hcp-Ru STGB (20$\bar{2}$1)[1$\bar{2}$10] with P solute, Γ = 1/0.72 atoms/nm² / RPBE (remark: the same calculation in r2SCAN missed its lab check) / E$_{seg}$ at the most favorable segregation site, relative to a substitutional site in bulk Ru (negative if bound): -1.29 eV
GaN, manganese incorporated on the gallium sublattice (Mn$_{\mathrm{Ga}}$), charge -1, spin 5/2, about C3v symmetry, nucleus: Ga with 4 N at 1.91 to 1.96 Å, 3.18 Å from the atom with the most spin, mean of 3 alike / HSE06 (remark: the isotropic part lacks core polarization) / principal value of A(⁶⁹Ga) closest to zero: 7.41 MHz / ⁶⁹Ga principal hyperfine coupling constant (second largest in magnitude): 8.13 MHz / largest-magnitude principal value of the ⁶⁹Ga hyperfine tensor: 9.60 MHz
bare W(110), C atom (bonded to 3 H and C) of intact adsorbed acetic acid, coverage 0.88 per nm² / PBEsol ΔSCF on r2SCAN+rVV10 geometries (remark: its lab check passed, but had no case like this; at best metastable, as a reacted form is lower) / C 1s core-level binding energy relative to E$_{F}$ (calibrated against one experimental peak): 284.83 eV
the reaction NbH3Cp2* → NbH2Cp2* + H* on Si-terminated NbSi2(10-12) precovered with 4.9 I per nm², 2.05 nm² cell / harmonic transition-state theory on r2SCAN+rVV10//rev-vdW-DF2 (remark: the same calculation in rev-vdW-DF2 missed its lab check on clean surfaces' barriers; the surface itself rearranges; the barrier may be far too high, as the path may not begin at the reactant's lowest pose; the layer rearranges into a higher form than its reference, and a lower one may exist; may be too fast, as any rise to the separated fragments isn't counted) / log10 k$_{f}$(200 °C) in s⁻¹: -10.6 / log10 k$_{f}$(300 °C) in s⁻¹: -6.7 / log10 k$_{f}$(400 °C) in s⁻¹: -4.0
gas-phase dissociative ionization e⁻ + IrCp(CO)(PF3) → IrCp(CO)⁺ + PF3 + 2 e⁻ / B2GP-PLYP-D3(BJ)//ωB97X-D3(BJ) (remark: not checked against measurements) / minimum energy thermochemically required for the reaction at 0 K: 10.18 eV
clean MgO(100) surface, O atom (bonded to H and C, and to Mg of the surface; donating an H bond to O) of intact adsorbed MeOH, adsorbate coverage of 0.71 per nm² / r2SCAN+rVV10 / O-H bond distance: 1.00 angstrom / O-C bond distance: 1.42 angstrom / adsorbate–substrate bond distance d(O–Mg): 2.18 angstrom / hydrogen-bond distance from the donated H to the O acceptor: 1.72 angstrom / Δz above the uppermost heavy atom of the adsorbate-free surface: 2.1 angstrom
Si(111) capped by a monolayer of F, one on each topmost Si, etch step (*Si)3Si• + IF5(g) → (*Si)3SiF + IF4(g) (the dangling bond taking F from IF5), 1.15 nm^2 surface supercell / r2SCAN+rVV10 (remark: not checked against measurements) / energy of adsorption before the reaction step (negative if bound): -0.39 eV / reaction energy ΔE = E(separated products) − E(separated reactants): -1.68 eV / reaction energy from the separated reactants to the adsorbed products, before desorption: -1.75 eV / ΔE$_{des}$ of the gaseous product: 0.07 eV
single gas-phase pair of neutral Mg and Bi atoms, zero of energy at infinitely separated atoms, lowest electronic state obtained / scalar-relativistic LDA (remark: not checked against measurements; lacks spin-orbit coupling, which matters here) / pair interaction energy at an interatomic distance of 1 Å: 129.1 eV / pair interaction energy at an interatomic distance of 1.1 Å: 83.70 eV / pair interaction energy at an interatomic distance of 1.2 Å: 55.48 eV / pair interaction energy at an interatomic distance of 1.3 Å: 37.53 eV / pair interaction energy at an interatomic distance of 1.4 Å: 25.76 eV / pair interaction energy at an interatomic distance of 1.5 Å: 17.69 eV
the aqueous cleavage of the Mo-O bond of MoO2(OH)-OMoO2OH (a cluster model of MoO3) by HF with H3O⁺, 3 further explicit waters, etchant at 1 mol/L, its parts already together, a path on which the metal first binds the new group / PBE0-D3(BJ)/SMD//B3LYP-D4 (remark: this method missed its lab check; the change with temperature is unreliable; rough, as its top isn't a saddle; B3LYP-D4 and ωB97M-V disagree, so the saddle may be misplaced; the metal has fewer neighbors than in many solids, so may react far more easily than its film; the metal may hold too few waters; ωB97M-V's barriers on metals are below measured ones; forms with a further bridge, which can be much lower, were left out) / per-bond log10 TST rate (rate in s⁻¹) for 1 M preassociated etchant at T = 80 °C: 6.1
YPd$_{2}$Si$_{2}$ in I4/mmm, no. 139 / r2SCAN + spin-orbit coupling (remark: not checked against measurements) / (ħω_p,a)²: 21.9 eV² / c-axis Drude plasma energy squared: 47.5 eV²
sinoite (Si$_{2}$N$_{2}$O), carbon–vacancy complex (C$_{\mathrm{N}}$–V$_{\mathrm{N}}$), charge +3, spin 1/2, about C1 symmetry, nucleus: Si with 1 O at 1.61 Å and 3 N at 1.71 to 1.74 Å, 4.43 Å from the atom with the most spin / HSE06 (remark: the isotropic part lacks core polarization) / smallest-magnitude principal value of the ²⁹Si hyperfine tensor: -4.25 MHz / middle principal silicon-29 HFC value by magnitude: -4.33 MHz / ²⁹Si A-tensor eigenvalue of greatest magnitude: -6.22 MHz
one added water molecule (whole or as two hydroxyls) in amorphous In-Zn oxide (In:Zn = 1:3), charge 0, as two hydroxyls, with O bonded to Zn at 1.96 Å, Zn at 2.08 Å, Zn at 2.48 Å, and O bonded to Zn at 2.07 Å, In at 2.16 Å, Zn at 2.37 Å / r²SCAN (remark: a learned potential made the glass) / highest harmonic wavenumber of the defect with the host atoms frozen: 3774 cm-1 / average partial charge of that oxygen from Bader analysis: -1.27 e
(001) facet of CuCl$_{2}$, ligand transfer Cl* + H(Me2amd) → Me2amd* + HCl (Me2amd = N,N'-dimethylacetamidinate), which hands Me2amd to a top Cu atom (originally bonded to 4 Cl), 1.67 nm^2 surface supercell / r2SCAN+rVV10 (remark: a lower magnetic state may exist; a surface atom is also pulled from its site; its electronic state is in doubt; the product has a lower form) / difference in zero-point vibrational energy between the separated products and the separated reactants: -0.18 eV
layered hexagonal AlN co-doped with 25 cat% Ca and 25 cat% Zr, held flat, zero stress, one Al$_{24}$Ca$_{12}$Zr$_{12}$N$_{48}$ special quasirandom structure (SQS) / GGA-PBEsol (remark: not checked against measurements) / relative energy (wurtzite phase = 0): 72.2 meV per formula unit
bare RuAl(110), surface Ru atom (bonded to 6 Al and 4 Ru, and to Ti and I of the adsorbate; 0.2 Å above the adsorbate-free surface's top heavy atom) beside intact adsorbed TiI4, coverage 1.00 per nm² / PBEsol ΔSCF on r2SCAN+rVV10 geometries (remark: its lab check passed, but had no case like this; partly dissociated, with a bond stretched by over 18%; at best metastable, as a reacted form is lower) / ΔBE(Ru 3d5/2) vs. the substrate peak: 0.34 eV
N on O's site in amorphous InGaZnO4 of low density (5.24 g/cm³), at an O site originally bonded to Zn at 2.00 Å, In at 2.04 Å, In at 2.05 Å, Fermi level at the conduction band minimum, against ½N2 and ½O2 / HSE06 (remark: a learned potential made the glass; not checked against measurements, and a related check on crystals missed; one site in one model) / E$_{form}$, charge state +1: 5.02 eV / E$_{form}$, charge state -1: 3.67 eV